Simulation summary

crystal & system & method & remark & result \\
\hline
interstitial hydrogen near the SiO$_{2}$-on-Si$_{0.5}$Ge$_{0.5}$(001) interface, Si$_{0.5}$Ge$_{0.5}$ strained to Si & depth of 0.4 Å in amorphous SiO$_{2}$ from interface 2, 1 Si neighbor(s) in charge state +1, 1 Si neighbor(s) in charge state -1 & HSE06 hybrid DFT & one site in one model; includes a wider rearrangement of the stack; its rebonding leaves an atom further out short of a bond; its depth differs with its charge; this method missed its lab check; includes rebonding & vertical level above valence band of Si0.5Ge0.5 (charge 0 to +1) -0.13 eV; relaxation energy after the vertical transition (charge 0 to +1) 0.42 eV; mass-weighted displacement ΔQ between the charge states (+1/0) 12.2 amu^½ Å \\
near-interface Si vacancy in a pseudomorphic Si$_{0.5}$Ge$_{0.5}$/Si(001) heterostructure & Δz = 4.8 Å into Si from interface 1, site with coordination 4 (all Si) & HSE06 hybrid DFT & one site in one model; one charge is only metastable; a nearby site is lower; a lower state of another sort isn't counted; this method missed its lab check & vertical level above valence band of Si0.5Ge0.5 (charge +2 to +1) -0.30 eV; relaxation energy after the vertical transition (charge +2 to +1) 0.08 eV; mass-weighted displacement ΔQ between the charge states (+2/+1) 2.3 amu^½ Å \\